First-principles data

- the gas-phase ion-pair formation e⁻ + TaF2(OH) → TaF2⁺ + OH⁻ + e⁻: B2GP-PLYP-D3(BJ)//ωB97X-D3(BJ) (remark: not checked against measurements) thermochemical threshold at 0 K 11.93 eV
- gas-phase dissociative ionization e⁻ + SnMe → Sn + CH3⁺ + 2 e⁻: B2GP-PLYP-D3(BJ)//ωB97X-D3(BJ) (remark: not checked against measurements; an atom's spin-orbit lowering may be too small) thermochemical threshold at 0 K 11.98 eV